Simulation summary

reactant adduct in the vapor-phase ligand-exchange step YCl3 + Zn(C2H5)2 → Y(C2H5)Cl2 + Zn(C2H5)Cl, total electron spin 0 by r2SCAN-D4//ωB97X-D3(BJ) (remark: not checked against measurements) => H_rel (298 K, separated reactants as zero) -111.3 kJ/mol
initially bare Ge(100), with buckled dimers (p(2×2)), then modified (added Br: 1.6 per nm²), recoil ejection of GeBr from the surface, kick along the outward normal to the group GeBr as a whole, which has 3 Ge-Ge bonds to the surface and whose Ge lies 2.18 Å below the highest atom, 1.28 nm² cell at 0 K by DFT (r2SCAN) (remark: on a coarse k-mesh that may miss the band edges) => computed E_g (slab, before recoil) 0.60 eV
Ta (space group Im-3m), N–vacancy complex, equilibrium vacancies, 1 bar NH3 + 1 bar H2, compound formation excluded by r2SCAN+rVV10 on rescaled r2SCAN geometries (remark: not checked against measurements; beyond the dilute limit, so only a formal value) => log₁₀ c_eq (dissolved N atoms per host atom, T = 400 °C) -0.8, log₁₀ c_eq (dissolved N atoms per host atom, T = 800 °C) 0.7
CH3-terminated amorphous SiO2 (4.1 Si-CH3 nm⁻²), surface Si atom (bonded to 3 O, and to O of the adsorbate; 1.5 Å below the adsorbate-free surface's top heavy atom) beside reacted NO (turned into CH3NO (with CH3 from the slab, on Si)), 0.69 nm⁻² coverage by PBEsol ΔSCF on r2SCAN+rVV10 geometries (remark: its lab check passed, but had no case like this; one small patch, and a learned potential made the glass; other products may be lower) => Si 2p3/2 binding energy (referenced to the vacuum level of the adsorbate-free surface, calibrated to one measured line) 107.92 eV, E_B(Si 2p3/2) − E_B(substrate Si 2p3/2) 0.08 eV
clean a-Al2O3 slab, C atom (bonded to O, and to Al of the surface) of intact adsorbed CO, 0.90 nm⁻² coverage by r2SCAN+rVV10 (remark: one small patch, and a learned potential made the glass) => d_C-O 1.12 Å, C–Al bond length to the surface 2.14 Å, z coordinate relative to the highest non-hydrogen atom of the slab without adsorbate 1.6 Å
O vacancy filled by one H in amorphous Ga-Sn-Zn oxide, Ga:Sn:Zn atomic ratio 1:2:4, averaged over sites by HSE06 (relaxed in HSE06) (remark: a learned potential made the glass; not checked against measurements; the RPA puts such levels lower in energy; some of its traps are shallow in r2SCAN, and may ionise in a larger cell; at some sites another trap is over 1 eV lower) => trap depth E_c − E_t (-/+) -0.29 eV, (+1/-1) charge transition level below the conduction band minimum, after any downhill hop in each charge state -0.45 eV
CH3OH* → CH2OH* + H* on Rh(211) with 1.7 hfac ligands per nm² preadsorbed, 1.78 nm² cell, hfac: hexafluoroacetylacetonate by RPBE//rev-vdW-DF2 (remark: the layer has a lower arrangement that the search missed; the layer rearranges into a higher form than its reference, and a lower one may exist; the search may have missed a lower arrangement of the layer; the clean surface's cell may differ in width) => change in transition-state energy from the clean surface, with both energies relative to the gas 0.34 eV
V2N (space group P-31m), interstitial Cd by optB86b-vdW on r2SCAN geometries (remark: not checked against measurements) => dissolution energy of Cd, referenced to bulk Cd 7.32 eV
amorphous phase of In-Ga-Zn-O with 1:4:1 cation stoichiometry, O atom (bonded to 1 In and 2 Ga; 2.83 Å from the defect) at an O vacancy (charge +2; the missing O was bonded to 1 In, 2 Ga and 1 Zn; nearest metals Ga at 1.9 Å, Zn at 2.2 Å, In at 2.3 Å, Ga at 2.4 Å and Ga at 3.5 Å) by LAK on r2SCAN geometries (remark: such values missed their lab check; a learned potential made the glass; includes a lasting rearrangement of the glass) => nuclear quadrupole coupling constant C_Q of ¹⁷O 5.18 MHz
Si-rich hydrogenated amorphous silicon nitride (a-SiN:H, 13 at.% H, Si52N56H16 supercell), one NH3 molecule, most stable site in a single supercell, center 2.41 Å from the nearest unperturbed host atom, shortest guest–host distance d(H–H) = 2.11 Å by PBE0-D3(BJ) on r2SCAN+rVV10 geometries (remark: not checked against measurements; the glass is a bond-switching model; for the intact gas, which may also react with the glass) => solution energy (relative to the free gas, negative if bound) -0.52 eV
hydroxylated rutile SnO2(110) at terminal and bridging OH coverages of 4.7 and 4.7 per nm², reaction O-H* + Sn(OMe)4 → O-Sn(OMe)3* + MeOH (first ligand exchange), surface supercell of 1.29 nm² by rev-vdW-DF2//r2SCAN+rVV10 (remark: r2SCAN+rVV10 missed its lab check on barriers; a barrierless path may exist; a lower path may exist; other bonds change too; sensitive to the slab's thickness) => surface reaction barrier from the adsorbed reactant, E_act 0.42 eV, apparent barrier referenced to separated reactants -1.12 eV, ΔE‡_rev (adsorbed products) 0.02 eV, effective energy barrier including the desorption step (largest climb from any state to any later state) 1.06 eV
wurtzite GaN (space group P63mc), Sc(Ga)-N(i) complex, total magnetic moment 1 μB for q = +2 and 2 μB for q = +1 by hybrid DFT (HSE06) => trap level E_t − E_v (+/2+) 0.52 eV, trap depth E_c − E_t (+/2+) 2.70 eV
gas-phase dissociative electron attachment e⁻ + Te(NH2)(NEt2) → Te(NEt2)⁻ + NH2 by B2GP-PLYP-D3(BJ)//ωB97X-D3(BJ) (remark: not checked against measurements) => 0 K thermochemical limit for the reaction 0.53 eV
reaction TiCp2* → Ti(cyclo[CCHCHCHCH])(Cp)* + H* on Si/Ti-terminated C54-TiSi2(131) (axes a < b < c) by harmonic transition-state theory on rev-vdW-DF2 (remark: this method missed its lab check on barriers; an adsorbate's ring lies on the surface, and has nearly left its metal) => base-10 logarithm of the forward reaction rate constant in s⁻¹ at 200 °C 4.8, base-10 logarithm of the forward reaction rate constant in s⁻¹ at 300 °C 6.2, base-10 logarithm of the forward reaction rate constant in s⁻¹ at 400 °C 7.2, base-10 logarithm of the per-site reverse rate constant in s⁻¹ at 300 °C and unit coverages 5.4
Ir (space group Fm-3m), randomly placed S atoms on Ir sites, 5.8 per 100 lattice sites by DFT (PBEsol) (remark: not fully relaxed) => typical S–S nearest-neighbor distance 3.44 Å, typical distance d(S–Ir) to the closest Ir atom 2.33 Å, typical Ir–Ir nearest-neighbor distance 2.68 Å
bare (111)-oriented Al, band of the symmetric N-C stretch of CH3 bonded to N (one mode per cell) at the reacting site before the step SiMe3* → SiMe2* + Me* (earlier: SiMe3(NMe2) dissociates at its bond to NMe2), simulation cell of 1.1 nm² by r2SCAN+rVV10 (remark: not checked against measurements) => infrared band strength per cell for out-of-plane polarisation 20 km/mol
F⁻ attack on a GeH2(SiH3)-SiH3 cluster representing SiGe with Ge–Si bond rupture in aqueous medium, 6 additional explicit water molecules, 1 M etchant, direct pathway without adduct formation by ωB97M-V/C-PCM//B3LYP-D4 (remark: this method missed its lab check; no saddle was found, so a constrained structure stands in for it) => Gibbs energy at 25 °C of transition state 1 (Ge–F formation with Ge–Si scission) with respect to the infinitely separated reactants 163.3 kJ/mol, ΔG_TS2 relative to the free reactants (Ge-O bond forming, T = 25 °C) 166.5 kJ/mol
amorphous phase of In-Ga-Zn-O with 2:1:1 cation stoichiometry, In atom (bonded to 6 O; 3.12 Å from the defect) at an O vacancy (charge +2; the missing O was bonded to 2 In and 1 Ga; nearest metals In at 2.0 Å, In at 2.3 Å, Ga at 2.5 Å, In at 3.1 Å and In at 3.4 Å) by HSE06 on r2SCAN geometries (remark: such values missed their lab check, which had only other elements; a learned potential made the glass; includes a lasting rearrangement of the glass) => ¹¹⁵In quadrupolar coupling constant C_Q -182 MHz
the reaction Rh(Me-amd)(CO)* → Rh(Me-amd)* + CO* on Si-terminated MnP-type RhSi(011) (axes b < a < c) precovered with 15.2 Si per nm², 1.58 nm² cell, Me-amd: N,N'-dimethylacetamidinate by harmonic transition-state theory on optB88-vdW//rev-vdW-DF2 (remark: the same calculation in rev-vdW-DF2 missed its lab check on clean surfaces' barriers; the surface itself rearranges; the barrier may be far too high, as the path may not begin at the reactant's lowest pose) => base-10 logarithm of the per-site reverse rate constant in s⁻¹ at 300 °C and unit coverages 10.6
monoclinic HfO2, Si(Hf)-Cu(i) complex, charge +2, spin 1/2, about C1 symmetry, nucleus: Si with 5 O at 1.65 to 1.84 Å and 1 Cu at 2.52 Å, part of the defect, 2.52 Å from the atom with the most spin by PBEsol on HSE06 geometries (remark: the isotropic part lacks core polarization) => ²⁹Si Fermi contact term 8.01 MHz, ²⁹Si anisotropic hyperfine parameter b (with A∥ = a + 2b) -0.47 MHz
diamond cubic Si, Ge(Si)-S(Si) complex, charge +1, spin 1/2, about C3v symmetry, nucleus: Si with 1 S at 2.34 Å and 3 Si at 2.34 to 2.37 Å, 4.19 Å from the atom with the most spin, mean of 3 alike by PBEsol on HSE06 geometries (remark: the isotropic part lacks core polarization) => ²⁹Si Fermi contact term -4.84 MHz, ²⁹Si anisotropic hyperfine parameter b (with A∥ = a + 2b) -5.01 MHz
β-ZrF4(100), ligand transfer F* + SiCl4 → Cl* + SiFCl3, which hands Cl to a top Zr atom (originally bonded to 6 F; already with 1 Cl in place of as many F), 1.54 nm² cell by r2SCAN+rVV10 (remark: this method missed its lab check on barriers) => forward activation barrier starting from the adsorbed reactant 0.86 eV, energy of the TS referenced to the separated reactants 0.31 eV, barrier for the reverse step, starting from the adsorbed products 0.82 eV, overall activation barrier including product desorption (maximum energy increase from any state to a subsequent one) 0.86 eV
CdF2(s) (space group Fm-3m), etch reaction CdF2(s) + 2 CH3OH(g) → Cd(OCH3)2(g) + 2 HF(g) by r2SCAN+rVV10 => ΔE_overall per atom removed 4.14 eV
zinc blende Zn0.67Mg0.33O doped with In on 8.33% of cation sites, charge-compensated by cation vacancies on 4.17% of cation sites, σ = 0, single SQS configuration, Zn26Mg16In4O48 by DFT (PBEsol) (remark: not checked against measurements) => ΔE relative to wurtzite 41.9 meV per formula unit